Computed values

PET-OMat-S (machine-learned potential) gives In4NPAs2 (Cm) a lowest optical phonon at the zone centre (negative if imaginary) of 39.57 cm⁻¹.
PBEsol gives the neutral O self-interstitial (O_{i}) in LiZnNbO4 (lithium zinc niobate) (P4122) (28-atom cell, from the pure elements) a defect formation energy of 1.30 eV.
PBEsol gives C-site S (S_{C}) in rock-salt vanadium monocarbide (1 in 16) a density of states within about 0.4 eV of the Fermi level of 0.487 states/eV per atom.
r²SCAN+D3(BJ) predicts that the (11-20) surface of Li2AuAlAs2 (R3m) (8.5 Å film) has an electron affinity of 3.40 eV.
PBEsol gives NiAl3 (nickel trialuminide) (Cmmm) a lattice constant a of 5.200 Å, a lattice constant b of 7.480 Å and a lattice constant c of 2.858 Å.
PET-OMAD-S (machine-learned potential) gives AlInNSb (P3m1) a lowest optical phonon at the zone centre (negative if imaginary) of 54.49 cm⁻¹.
vdW-DF2 predicts that a (110) film of ScInN2 (about 9 Å thick ({100} on the underlying cubic axes), with Ga for the outermost Sc) has a work function of 4.80 eV.
rSCAN predicts that Nb2HfSr3O9 (Cmmm) (remark: doubtful: it includes the strain energy of another functional's geometry) has an energy of formation of -3.25 eV per atom.
PBE predicts that the (010) face of GaBO2S (Ima2) (9.0 Å film) (remark: doubtful: it includes the strain energy of another functional's geometry) has a surface energy of 0.38 J/m².
LDA predicts that Cu (copper) has a density of states within about 0.2 eV of the Fermi level of 0.295 states/eV per atom and a mean Fermi velocity of 11.08 10⁵ m/s.
PBE gives WSiC2 (R3m) an energy of formation of 0.29 eV per atom.
PBEsol predicts that Cu6Br2FI3 (P31m) has a highest zone-centre vibration of the computed cell of 301.1 cm⁻¹.
PBEsol gives Mn3FeCo4P4 (Pm) a density of 7.478 g/cm³, a mean distance to the nearest neighbour of 2.211 Å, a lattice constant a of 5.738 Å, a lattice constant b of 3.425 Å, a lattice constant c of 6.557 Å and a β of the conventional cell of 90.04 °.
PBEsol gives the (0001) face of CdAg3 (P63/mmc) (7.1 Å film) a mean distance to the nearest neighbour of 2.895 Å, a distance between the film's outermost nuclei of 5.054 Å and a shortest distance between two atoms of 2.891 Å.
PET-OMat-S (machine-learned potential) predicts that Mn5Pt3Ni4 (Pm) (remark: not the ground state) has a bulk modulus of 127 GPa.
PBEsol gives the (100) face of GeO2 (germania) (P43212) (5.0 Å film) a mean distance to the nearest neighbour of 1.777 Å, a distance between the film's outermost nuclei of 2.264 Å and a shortest distance between two atoms of 1.765 Å.